Calculated properties

monoclinic BaMg2O7Si2 [C2/c], n-type carriers / HSE06+SOC / highest power factor over relaxation time (300 K) 2.7 ×10¹⁰ W/(m K² s) / highest power factor over relaxation time (600 K) 7.6 ×10¹⁰ W/(m K² s) / highest power factor over relaxation time (900 K) 14 ×10¹⁰ W/(m K² s)
monoclinic CdCu2S3SeSn [Cm], n-type carriers / HSE06+SOC / highest power factor over relaxation time (with a coefficient of at least 100 microvolt per K, 900 K) 7.1 ×10¹⁰ W/(m K² s)
TaO(AsO4) [P4/n], electrons / HSE06+SOC / highest power factor over relaxation time (with a coefficient of at least 100 microvolt per K, 300 K) 5.3 ×10¹⁰ W/(m K² s)
monoclinic GaH8LiN4 [P2_1], n-type carriers / r²SCAN+SOC / highest power factor over relaxation time (300 K) 2.8 ×10¹⁰ W/(m K² s) / highest power factor over relaxation time (600 K) 7.8 ×10¹⁰ W/(m K² s) / highest power factor over relaxation time (900 K) 14 ×10¹⁰ W/(m K² s)
Sr2GaGeP [P21/m], electrons / HSE06+SOC / highest power factor over relaxation time (300 K) 16 ×10¹⁰ W/(m K² s) / highest power factor over relaxation time (600 K) 33 ×10¹⁰ W/(m K² s) / highest power factor over relaxation time (900 K) 46 ×10¹⁰ W/(m K² s)
HT-GePtTi, p-type conduction / r²SCAN+SOC (remark: The undoped crystal's own electrons and holes change the coefficient by 10 μV/K or more up to 10²⁰ per cm³ at 300 K, up to 10²¹ at 600 K and up to 10²¹ at 900 K, and the second set's often at heavier doping and lower temperature too. Those values hang on the overlap, and on giving electrons and holes the same relaxation time. HSE06 gives these bands no gap) / highest power factor over relaxation time (300 K) 16 ×10¹⁰ W/(m K² s) / highest power factor over relaxation time (600 K) 17 ×10¹⁰ W/(m K² s) / highest power factor over relaxation time (900 K) 11 ×10¹⁰ W/(m K² s)
tetragonal AgBa2CuF2S2 [P-4m2], p-type conduction / HSE06+SOC / highest power factor over relaxation time (300 K) 15 ×10¹⁰ W/(m K² s) / highest power factor over relaxation time (600 K) 27 ×10¹⁰ W/(m K² s) / highest power factor over relaxation time (900 K) 36 ×10¹⁰ W/(m K² s)
orthorhombic AuBiK2 [Cmcm], p-type conduction / r²SCAN+SOC (remark: The undoped crystal's own electrons and holes change the coefficient by 10 μV/K or more up to 10¹⁸ per cm³ at 900 K, and the second set's often at heavier doping and lower temperature too. Those values hang on the gap, and on giving electrons and holes the same relaxation time. r2SCAN usually makes a gap too narrow. HSE06 gives these bands a gap of 1.28 eV) / highest power factor over relaxation time (300 K) 21 ×10¹⁰ W/(m K² s) / highest power factor over relaxation time (600 K) 40 ×10¹⁰ W/(m K² s) / highest power factor over relaxation time (900 K) 47 ×10¹⁰ W/(m K² s)
Bi10Mo3O24 [C2], electrons / HSE06+SOC / highest power factor over relaxation time (300 K) 4.6 ×10¹⁰ W/(m K² s) / highest power factor over relaxation time (600 K) 7.0 ×10¹⁰ W/(m K² s) / highest power factor over relaxation time (900 K) 7.6 ×10¹⁰ W/(m K² s)
tetragonal BeCd4Te5 [I-4], n-type carriers / r²SCAN+SOC / highest power factor over relaxation time (300 K) 1.3 ×10¹⁰ W/(m K² s) / highest power factor over relaxation time (600 K) 3.6 ×10¹⁰ W/(m K² s) / highest power factor over relaxation time (900 K) 8.8 ×10¹⁰ W/(m K² s)
monoclinic BBaBiS4 [C2/m], p-type conduction / r²SCAN+SOC / highest power factor over relaxation time (300 K) 6.1 ×10¹⁰ W/(m K² s) / highest power factor over relaxation time (600 K) 12 ×10¹⁰ W/(m K² s) / highest power factor over relaxation time (900 K) 15 ×10¹⁰ W/(m K² s)
triclinic GaSe2 [P-1], p-type conduction / r²SCAN+SOC (remark: The undoped crystal's own electrons and holes change the coefficient by 10 μV/K or more up to 10¹⁸ per cm³ at 600 K and up to 10¹⁹ at 900 K, and the second set's often at heavier doping and lower temperature too. Those values, of which some even have their sign reversed, hang on the gap, and on giving electrons and holes the same relaxation time. r2SCAN usually makes a gap too narrow. HSE06 gives these bands a gap of 1.34 eV) / highest power factor over relaxation time (300 K) 14 ×10¹⁰ W/(m K² s) / highest power factor over relaxation time (600 K) 24 ×10¹⁰ W/(m K² s) / highest power factor over relaxation time (900 K) 29 ×10¹⁰ W/(m K² s)
WZ indium phosphide, p-type conduction / r²SCAN+SOC / highest power factor over relaxation time (300 K) 7.0 ×10¹⁰ W/(m K² s) / highest power factor over relaxation time (600 K) 24 ×10¹⁰ W/(m K² s) / highest power factor over relaxation time (900 K) 47 ×10¹⁰ W/(m K² s)
trigonal selenium, p-type conduction / r²SCAN+SOC (remark: The undoped crystal's own electrons and holes change the coefficient by 10 μV/K or more up to 10¹⁸ per cm³ at 900 K, and the second set's often at heavier doping and lower temperature too. Those values hang on the gap, and on giving electrons and holes the same relaxation time. r2SCAN usually makes a gap too narrow. HSE06 gives these bands a gap of 1.54 eV) / highest power factor over relaxation time (300 K) 40 ×10¹⁰ W/(m K² s) / highest power factor over relaxation time (600 K) 71 ×10¹⁰ W/(m K² s) / highest power factor over relaxation time (900 K) 96 ×10¹⁰ W/(m K² s)
orthorhombic HgSe2Zn [Pmn2_1], n-type carriers / HSE06+SOC / highest power factor over relaxation time (300 K) 1.1 ×10¹⁰ W/(m K² s) / highest power factor over relaxation time (600 K) 3.0 ×10¹⁰ W/(m K² s) / highest power factor over relaxation time (900 K) 5.5 ×10¹⁰ W/(m K² s)
orthorhombic O5Sc2Ti [Cmc2_1], n-type carriers / HSE06+SOC / highest power factor over relaxation time (300 K) 16 ×10¹⁰ W/(m K² s) / highest power factor over relaxation time (600 K) 28 ×10¹⁰ W/(m K² s) / highest power factor over relaxation time (900 K) 32 ×10¹⁰ W/(m K² s)